DFT results

Co2Ir3Pt2 (space group Cmmm) by DFT (r2SCAN) -> states at Fermi level with spin-orbit coupling 0.91 per eV per atom, cohesive energy with spin-orbit coupling 5.53 eV/atom
ScNiRhIr (space group Pmmm) by DFT (r2SCAN) -> permittivity at 633 nm (ε1) -5.4, permittivity at 633 nm (ε2) 18
WCr4Ir (space group F-43m), 193Ir Mössbauer spectrum by DFT (r2SCAN) -> isomer shift against Ir metal (Ir) 0.64 mm/s, quadrupole splitting (Ir) 0.00 mm/s
tetragonal Sc$_{8}$CuC$_{4}$ (space group I4/m) by DFT (r2SCAN) -> interband ε2 (0.5 eV) 54, interband ε2 (0.75 eV) 36, interband ε2 (1 eV) 21, interband ε2 (1.25 eV) 12, interband ε2 (1.5 eV) 11, interband ε2 (2 eV) 10
monoclinic Li$_{2}$SO$_{4}$·H$_{2}$O (space group P2$_{1}$) by GW (G0W0 from r2SCAN) -> calculated band gap 9.80 eV
orthorhombic Y$_{2}$ZnS$_{4}$ (space group Pnma) by hybrid DFT (HSE06) -> calculated band gap 3.38 eV
Ba2ZnNbO6 (space group Fm-3m) by DFT (r2SCAN) -> interband ε2 (0.5 eV) 13, interband ε2 (0.75 eV) 5.8, interband ε2 (1 eV) 1.6, interband ε2 (1.25 eV) 2.6, interband ε2 (1.5 eV) 0.91, interband ε2 (2 eV) 0.15
monoclinic Pb$_{2}$(C$_{2}$O$_{4}$)Cl$_{2}$ (space group C2/m) by DFT (r2SCAN) -> distance to the next valence band 0.10 eV
monoclinic Nb$_{2}$V$_{2}$W$_{3}$ (space group C2/m) by DFT (r2SCAN) -> interband ε2 (3 eV) 20, interband ε2 (5 eV) 21
orthorhombic La$_{3}$Au$_{9}$In$_{2}$ (space group Immm) by DFT (r2SCAN) -> elastic constant (C11) 138 GPa, elastic constant (C12) 108 GPa, elastic constant (C13) 69.3 GPa, elastic constant (C22) 125 GPa, elastic constant (C23) 82.6 GPa, elastic constant (C33) 124 GPa
NaCePu2S4 (space group P2/m) by DFT (r2SCAN) -> nearest neighbours (Pu–S) 2.84 Å, nearest neighbours (Ce–S) 2.87 Å, nearest neighbours (Na–S) 2.87 Å
Gd3Bi5O12 (space group I-43m) by hybrid DFT (HSE06) -> calculated least direct gap 3.86 eV, calculated band gap with spin-orbit coupling 3.76 eV
monoclinic Mn$_{5}$O$_{8}$ (space group C2/m) by r2SCAN+U shifted to the HSE06 gap -> refractive index at 589 nm (at 11° from a) 2.14, refractive index at 589 nm (at 30° from c) 2.37, refractive index at 589 nm (along b) 2.52
orthorhombic Sc$_{3}$GaTe$_{6}$ (space group Cmc2$_{1}$) by r2SCAN+rVV10 -> distance to the next valence band 0.21 eV
rhombohedral La$_{4}$MgZn$_{2}$Al (space group R$\bar{3}$m) by DFT (r2SCAN) -> states at the Fermi level per eV per atom of its element (La 5d) 1.46, states at the Fermi level per eV per atom of its element (La 4f) 0.15, states at the Fermi level per eV per atom of its element (Zn 3d) 0.016, states at the Fermi level per eV per atom of its element (Al 3p) 0.74
orthorhombic KNaSiF$_{6}$ (space group Pnma) by DFT (r2SCAN) -> mean Bader basin volume (K) 18.9 Å³, mean Bader basin volume (Na) 8.6 Å³, mean Bader basin volume (Si) 2.3 Å³, mean Bader basin volume (F) 14.9 Å³
orthorhombic SrNiSn$_{3}$ (space group Pmn2$_{1}$) by DFT (r2SCAN) -> states at Fermi level with spin-orbit coupling 0.35 per eV per atom
C8H12Cl6CuN4S2 (space group P-1) by r2SCAN+rVV10 -> volume 13.3 Å³/atom
tetragonal SrMgTiPt$_{2}$ (space group I$\bar{4}$m2) by DFT (r2SCAN) -> states at Fermi level with spin-orbit coupling 0.73 per eV per atom
triclinic MgV$_{4}$O$_{4}$(PO$_{4}$)$_{4}$ (space group P$\bar{1}$) by r2SCAN+U -> Curie temperature 5.3 K, mean field temperature 7.5 K, Curie Weiss temperature 7.5 K, magnon bandwidth 6.8 meV, spin wave stiffness 18 meV Å², exchange stiffness 0.04 pJ/m
orthorhombic KNiPuS$_{3}$ (space group Cmcm) by DFT (r2SCAN) -> band centre from the valence band top (filled shells, Pu 5f) -1.36 eV, electrons per atom (filled shells, S 3p) 4.6, band centre from the valence band top (filled shells, S 3p) -3.23 eV
ScPt12Sn3 (space group P4/mmm) by DFT (r2SCAN) -> field gradient Vzz (Sc) 0.09 ×10²¹ V/m², field gradient's asymmetry (Sc) 0.00, quadrupole coupling size (Sc) 0.469 MHz, highest NQR line (Sc) 0.100 MHz
monoclinic C$_{5}$H$_{8}$N$_{4}$OS (space group P2$_{1}$/c) by r2SCAN+rVV10 -> distance to the next valence band 0.00 eV
monoclinic IrPdZn$_{4}$ (space group C2/m) by DFT (r2SCAN) -> volume 13.8 Å³/atom
orthorhombic Hf$_{2}$Fe$_{2}$Zn (space group Immm) by DFT (r2SCAN) -> bulk modulus 130 GPa
cubic Tb$_{2}$MnGa$_{6}$ (space group Fm$\bar{3}$m) by DFT (r2SCAN) -> interband ε2 (0.5 eV) 32, interband ε2 (0.75 eV) 32, interband ε2 (1 eV) 26, interband ε2 (1.25 eV) 23, interband ε2 (1.5 eV) 24, interband ε2 (2 eV) 26
tetragonal SrIrPdGaSn (space group P4/nmm) by DFT (r2SCAN) -> states at the Fermi level per eV per atom of its element (Sr 4d) 0.40, states at the Fermi level per eV per atom of its element (Ir 5d) 0.56, states at the Fermi level per eV per atom of its element (Pd 4d) 0.33, states at the Fermi level per eV per atom of its element (Ga 4s) 0.058, states at the Fermi level per eV per atom of its element (Ga 4p) 0.39, states at the Fermi level per eV per atom of its element (Sn 5s) 0.088
Ba12Sb5P2 (space group C2/m) by r2SCAN+rVV10 -> nearest neighbours (Ba–P) 3.12 Å, nearest neighbours (Ba–Sb) 3.44 Å
EuPt4In (space group F-43m) by DFT (r2SCAN) -> log moment slope with log volume 0.04, hydrostatic bulk modulus 160 GPa
Ba2(O2)F6 (space group P-1) by DFT (r2SCAN) -> electrons per atom (filled shells, Ba 5p) 5.9, band centre from the valence band top (filled shells, Ba 5p) -8.65 eV, electrons per atom (filled shells, O 2p) 3.5, band centre from the valence band top (filled shells, O 2p) -6.40 eV, electrons per atom (filled shells, F 2p) 5.6, band centre from the valence band top (filled shells, F 2p) -1.28 eV
orthorhombic Sc$_{2}$MgNi$_{2}$ (space group Immm) by DFT (r2SCAN) -> mean Bader charge (Sc) 1.42 e, mean Bader charge (Mg) 1.40 e, mean Bader charge (Ni) -2.12 e
Hf2Ta3Ir (space group P63/mmc) by DFT (r2SCAN) -> absorption of a small sphere in water (400 to 700 nm) 14 μm²/μm³, absorption of a small sphere in water (700 to 1350 nm) 3.6 μm²/μm³